| crystal | symmetry | method | calculated energy band gap [eV] |
|---|---|---|---|
| InRbO2 | R-3m, no. 166 | HSE06 | 3.62 |